First-principles data

When Al6CuNi5 (space group Immm) is calculated with DFT (PBEsol), the bulk modulus is 140 GPa.